Formula  Space group  Case  Theory  Lowest zone-center optical phonon frequency (negative if imaginary) [cm⁻¹]
RuNiAl<sub>2</sub>  P4/mmm  under uniaxial strain of -1% in the [100] direction  DFT (PBEsol)  168.4
cuprite Cu<sub>2</sub>O  -  -  rigid-ion Morse (force field)  -32.34